PBE0-D3(BJ)/SMD//B3LYP-D4 predicts that the Si-N bond-breaking reaction in wet etching of silicon nitride by aqueous F⁻ (cluster model Si(NH2)2(OH)-NHSiH3) (4 added explicit waters, c(etchant) = 1 mol/L, along the associative path) (remark: this method missed its lab check; the change with temperature is unreliable; ωB97M-V's Si-N barriers are far below those from measured etch rates) has a log10(k_Eyring/s⁻¹) per bond at 80 °C with 1 mol/L etchant of 2.8.
r²SCAN ΔSCF predicts that an In atom (with a share of the trapped electrons; neighbours O at 2.12, 2.20, 2.25, 2.40 and 2.59 Å; nearest metal In at 2.70 Å; 2.92 Å from the defect) at interstitial H (charge -1; as a hydroxyl; nearest metals Ga at 2.3 Å, Ga at 2.6 Å, In at 2.6 Å, In at 2.9 Å and Ga at 3.1 Å) in amorphous In-Ga oxide (In:Ga = 1:1) (remark: not checked against measurements; a learned potential made the glass; metals trap two of the electrons, and in HSE06 such forms are almost never as stable as charge +1; includes a lasting rearrangement of the glass; without the cell's charged background, about 0.2 eV higher per unit of positive charge) has a ΔEB(In 3d) with respect to the pristine-film In average of -0.04 eV.
optB88-vdW//rev-vdW-DF2 predicts that CH3OH* → CH3O* + H* on Ru(0001) with 1.9 chd per nm² (1.59 nm² cell, chd: 1,3-cyclohexadiene) (remark: the same calculation in rev-vdW-DF2 missed its lab check on clean surfaces' barriers; any barrier to entering the layer is left out) has a TS energy vs. gas-phase reactant of -0.07 eV.
PBEsol + Landauer transport gives Mo substituting for Al at the Σ3 (111)[1-10] symmetric tilt grain boundary in CsCl-type RuAl (3.24 solute atoms per nm²) (remark: the same calculation in r2SCAN missed its lab check on pure metals' clean boundaries; the solute hardly binds there; the solute's site lies off the boundary plane; the functionals differ widely on the added resistance; may not be converged) an increase in resistance-area product over the clean boundary of -0.020 fΩ m², a resistance-area product of 1.48 fΩ m², a mean electron reflection probability of 67.2 % and a Landauer conductance per unit area of 0.4548 ×10¹⁵ S/m².
PBEsol ΔSCF on r²SCAN+rVV10 geometries predicts that a C atom (in C13H17HfO; bonded to 3 H and C; one of 2 alike) of the adsorbed product of the step O-H* + Hf(MeCp)2Me(OMe) → O-Hf(MeCp)2(OMe)* + CH4 on hydroxylated monoclinic HfO2(-111) surface (2.3 terminal OH/nm², 2.3 bridging OH/nm²) (surface concentration Γ = 0.76 nm⁻²) (remark: not checked against measurements; the product may have lower forms) has a core-level C 1s binding-energy shift (relative to C bonded to 3 H and C in gaseous Hf(MeCp)2Me(OMe)) of -0.30 eV.
RPBE at r²SCAN's lattice predicts that B(Si)-Mg(Si) in 4H-carborundum (4H polytype, charge -2, C1 symmetry, local vibrational mode: the highest of 3, mostly of atoms other than the defect's B, in a phonon gap) (remark: its lab check passed, but had no case like this) has a vibrational frequency in the harmonic approximation of 710 cm-1.
LAK on r²SCAN geometries predicts that a Ga atom (bonded to 6 O; 3.73 Å from the defect) at an O vacancy (charge 0; the missing O was bonded to 1 In, 2 Ga and 1 Zn; nearest metals Ga at 1.5 Å, Zn at 1.8 Å, In at 2.3 Å, Ga at 2.8 Å and Zn at 3.1 Å) in amorphous multicomponent oxide with In, Ga and Zn cations in a mole ratio of 1:4:1 (remark: such values missed their lab check; a learned potential made the glass) has a ⁷¹Ga quadrupolar coupling constant C_Q of 23.2 MHz.
r2SCAN meta-GGA predicts that an O atom (bonded to 1 In, 1 Ga and 2 Zn; 2.72 Å from the defect) at an O vacancy holding one H (charge -1; as H on metal; the missing O was bonded to 2 In and 1 Ga; nearest metals Ga at 1.6 Å, In at 1.6 Å, In at 2.8 Å, Ga at 3.2 Å and Zn at 3.5 Å) in amorphous multicomponent oxide with In, Ga and Zn cations in a mole ratio of 2:1:2 (remark: not checked against measurements; a learned potential made the glass; it may ionize in a larger cell; metals trap two of the electrons, and in HSE06 such forms are almost never as stable as charge +1; without the cell's charged background, about 0.2 eV higher per unit of positive charge; with the core hole its sign may differ) has an O 1s binding energy shift without final-state effects, relative to the O average in the defect-free film of 0.19 eV and an O 1s binding energy shift without final-state effects, relative to the same atom in the absence of the defect of -0.30 eV.